crystal  symmetry  case  theory  peak n-type ZT at 900 K with the lattice thermal conductivity scaled from 300 K
HgS (mercury(II) sulfide)  C2/c  temperature: 300  derived from AMSET without the carriers' screening of phonons (r²SCAN's bands fitted to HSE06's, with spin-orbit coupling), and from the phonons' Boltzmann equation (r²SCAN+rVV10)  1.10
SnWO4 (tin(II) tungstate)  Pnna  temperature: 300  derived from AMSET without the carriers' screening of phonons (r²SCAN's bands fitted to HSE06's, with spin-orbit coupling), and from the phonons' Boltzmann equation (r²SCAN)  0.28